First-principles data

PBEsol run on Zr4CN3 in Pm-3m, V_C^0 defect, 32-atom cell finished: density of states within about 0.4 eV of the Fermi level = 0.330 states/eV per atom
PBE+D3(BJ) run on SnGe2 in P-3m1 (remark: doubtful) finished: density of states within about 0.4 eV of the Fermi level = 0.083 states/eV per atom
PBEsol run on HfZr in P-6m2, Nb_Zr defect, under -3% of biaxial strain in the (0001) plane, 1 in 18 finished: density of states within about 0.4 eV of the Fermi level = 1.142 states/eV per atom
MS2 run on Ti2CoNiSi2 in Pmn21 finished: density of states within about 0.4 eV of the Fermi level = 0.616 states/eV per atom
BLYP run on CuSn4 in Ccce finished: density of states within about 0.4 eV of the Fermi level = 0.494 states/eV per atom
PBE+D3(BJ) run on NbSn2S6 in P-3m1, In substituting for Sn, 12.5% In finished: density of states within about 0.4 eV of the Fermi level = 0.333 states/eV per atom
PBEsol run on Ta4Nb4C7P in Imm2 finished: density of states within about 0.4 eV of the Fermi level = 0.673 states/eV per atom, energy of mixing from TaNbP2 and TaNbC2 in the Pmm2 structure = 75.60 meV/atom
PBE+D3(BJ) run on WVS4 in P-6m2, v_S^0 defect (next to 3 W), 24-atom cell finished: density of states within about 0.4 eV of the Fermi level = 0.341 states/eV per atom, spin polarisation near the Fermi level = -21.70 %, net spin moment of the cell = 3.128 μB, largest spin moment on one atom = 0.725 μB